First-principles data

| formula | space group | case | theory | remark | result |
|---|---|---|---|---|---|
| cubic BAs | F-43m | interstitial Al | r2SCAN with HSE06 band edges | a lower state may be missing | max. stable charge state q 3 e; minimum stable charge state 0.00 e |
| bare (110) face of tungsten | - | HfCl4 adsorbed on a full inhibitor layer of hexafluoroacetylacetone (enol) (bound by Hhfac → C5HO2F6* + ½ H2; 2.0 per nm²), less one molecule per cell,, 1.48 nm² periodic slab model | rev-vdW-DF2//r2SCAN+rVV10 | not checked against measurements | molecular ΔE_ads (negative for binding) -2.04 eV |
| gaseous W(OMe)3 | - | name: trimethoxotungsten | ωB97M-V//ωB97X-D3(BJ) | - | tungsten 5d content of the orbital vacated by vertical electron removal 60 %; tungsten 6s content of the orbital vacated by vertical electron removal 37 %; r_rms (ionized orbital, vertical ionization) 1.6 Å |
| In₂O₃(111) (bixbyite, Ia-3, fluorinated surface, 3.4 F/nm²) | - | reaction In(CH3)2* + F* + Al(CH3)3(g) → In(CH3)3* + AlF(CH3)2(g) at a top In atom (originally bonded to 3 O and 3 F), in-plane supercell area: 1.78 nm2 | HSE06-D3(BJ)//r2SCAN+rVV10 | not checked against measurements; a state may be metastable | reaction energy of ligand uptake 0.14 eV |
| amorphous Si₃N₄ with surface densities of 4.3 NH₂ and 4.3 NH per nm² | - | reaction RuO4 → RuO4* (in which the surface's Si-N bond parts) at a full inhibitor layer of benzenethiol (bound by PhSH + NH2* → C6H5S* + NH3; 3.4 per nm²), less one molecule per cell,, A = 1.16 nm², P = 10 Pa | transition-state theory on optB88-vdW//r2SCAN+rVV10 | not checked against measurements; a higher saddle may lie on the way; from a constrained structure, not a true saddle; its edge-sharing tetrahedra may be unusually reactive; one patch of a glass that a learned potential made; the slab has a lower form; with estimated vibrations | log10[k(250 °C)/s⁻¹] for the adsorbed precursor state reacting -14.2 |
| GaN(0001) with an overlayer of Al₂SiO₅ | - | Al atom (bonded to 4 O at 1.79 to 1.99 Å and 1 N at 1.99 Å; 1.0 Å into the amorphous Al2SiO5 from the interface at the N face (000-1) of GaN) in a stack | HSE06 ΔSCF | atoms' shifts narrowly missed their lab check; one small model of the interface; the frozen core made Al's shifts 12% off in test molecules | Al 2p binding energy shift relative to the average inside the amorphous Al₂SiO₅ -0.88 eV |
| elemental silicon | Fd3̄m | interstitial B in the core of the full 60° dislocation, Burgers vector 1/2⟨110⟩, line along ⟨110⟩, glide plane (111), core structure: glide set, with a 5/7 ring and its core atoms paired along the line, one defect per 15.4 Å of line | r²SCAN | this method missed its lab check | binding energy to the dislocation (positive = attractive) at a Fermi level 0.21 eV above the VBM 1.95 eV; binding energy to the dislocation (positive = attractive) at a Fermi level 0.34 eV above the VBM 2.21 eV |
| the gas-phase reaction AlMe2(NH2) → AlMe2 + NH2 | - | - | a collision-limit estimate on CCSD(T)//PBE0-D3(BJ) | not checked against measurements | upper limit of log10 k∞ (k∞ in s⁻¹) at 200 °C -32.1; upper limit of log10 k∞ (k∞ in s⁻¹) at 300 °C -23.3; upper limit of log10 k∞ (k∞ in s⁻¹) at 400 °C -17.2 |
| a-InGaZnO₄ obtained at a quenching rate of 3 K ps⁻¹ | - | O atom (bonded to 1 In, 2 Ga and 1 Zn; 3.95 Å from the defect) at an O vacancy (charge 0; the missing O was bonded to 2 Ga and 2 Zn; nearest metals Ga at 1.5 Å, Zn at 1.8 Å, Zn at 1.9 Å, Ga at 2.4 Å and Zn at 3.5 Å) | HSE06 on r2SCAN geometries | such values missed their lab check; a learned potential made the glass | ¹⁷O quadrupolar coupling constant C_Q -3.43 MHz |
| alpha-germanium(II) telluride | - | Pt interstitial, Δμi = 0 for all elements, relative to the elemental phases | HSE06 | a lower state may be missing; a hybrid suits this metal reservoir poorly; not checked against measurements | ΔHf (EF = E_VBM + Eg/2) 0.31 eV; stable charge state q at midgap EF 0.00 e; formation energy (charge 0, Fermi level at VBM) 0.31 eV |
| MoO₃ (amorphous, OH: 4.1 nm⁻², Mo native oxide model) vs SiO₂ (amorphous, OH: 4.1 nm⁻²) | - | initial uptake of tricarbonyl(trimethylenemethane)ruthenium with no inhibitor, precursor pressure at the surface 10 Pa | transition-state theory on optB88-vdW//r2SCAN+rVV10 (no better than guessing on published processes) | r2SCAN+rVV10 missed its lab check on sticking probabilities; first steps on ideal surfaces, not a film's selectivity; one patch of a glass that a learned potential made; the limits are for a further step that takes 1 s or no time; the reference surface relaxed to a lower form; the slab has a lower form; this approach missed its lab check on selectivity; uptake on oxidised Mo may be too low | lower limit of log10 of the uptake rate on oxidised Mo over that on SiO₂ at 250 °C -0.4; lower limit of log10 of the uptake rate on oxidised Mo over that on SiO₂ at 350 °C -2.1; upper limit of the common logarithm of the ratio of the uptake rate on oxidized molybdenum to that on SiO₂ at 250 °C 1.8; upper limit of the common logarithm of the ratio of the uptake rate on oxidized molybdenum to that on SiO₂ at 350 °C 4.2 |
| amorphous InGaO_x (In/Ga = 3/1) | - | O atom (bonded to 3 In and 1 Ga; 3.02 Å from the defect) at an O vacancy holding one H (charge +1; as H on metal; the missing O was bonded to 3 In and 1 Ga; nearest metals In at 2.1 Å, In at 2.4 Å, In at 2.5 Å, Ga at 3.2 Å and Ga at 3.4 Å) | r²SCAN | not checked against measurements; a learned potential made the glass; includes a lasting rearrangement of the glass; without the cell's charged background, about 0.2 eV higher per unit of positive charge; with the core hole its sign may differ | initial-state oxygen 1s core-electron binding energy minus its mean value in the film without defects 0.43 eV; initial-state O 1s core-level binding energy shift relative to the same atom in the defect-free structure 0.11 eV |
| LaZn4 | Cmcm | r2SCAN structure, axes c < a < b | HSE06 | - | (ρ₀λ)_a, constant mean free path 18.9 ×10⁻¹⁶ Ω m²; resistivity–mean free path product for transport along b, constant-λ approximation 18.7 ×10⁻¹⁶ Ω m²; c-axis ρ₀λ figure of merit in the constant-mean-free-path approximation 14.7 ×10⁻¹⁶ Ω m²; resistivity-mean free path product ρλ in the constant-λ approximation (from the orientationally averaged conductivity) 17.2 ×10⁻¹⁶ Ω m² |
| the reaction CH3CHCH2* → CH3CHCH* + H* on N-terminated ε-TaN(10-11) | - | - | harmonic transition-state theory on r2SCAN+rVV10//rev-vdW-DF2 | the same calculation in rev-vdW-DF2 missed its lab check on barriers | lg(k_fwd/s⁻¹) at 200 °C 5.3; lg(k_fwd/s⁻¹) at 300 °C 6.8; lg(k_fwd/s⁻¹) at 400 °C 7.8; 300 °C reverse rate constant per site at unit coverages, log10(k/s⁻¹) 0.6; log10 of the reactive sticking coefficient at 300 °C 0.0 |
| the gas-phase dissociative electron attachment e⁻ + Si(OMe)(OEt) → Si(OMe)⁻ + OEt | - | - | CCSD(T)//ωB97X-D3(BJ) | not checked against measurements; a structure keeps a stray imaginary mode | Eth (thermochemical, 0 K) 4.35 eV |
| reaction SiH3SiH2SiH2* → SiH2SiH2* + SiH3* on Si/Ti-terminated C54-TiSi2(131) (axes a < b < c) | - | - | RPBE//rev-vdW-DF2 | not checked against measurements; a bond is so stretched that an adsorbate may be little more than its pieces | ΔrE for separately adsorbed species -0.66 eV |